AuPd₃ in I4/mmm, -2.25% (100) biaxial strain, out-of-plane dimension fixed / DFT-HSE06 / average DOS within approximately ±0.2 eV of the Fermi level 0.923 states/eV per atom / Fermi-surface average of v_F 3.973 10⁵ m/s / elastic strain energy 17.63 meV/atom / mean in-plane stress σ_∥ (positive = tensile) -8.439 GPa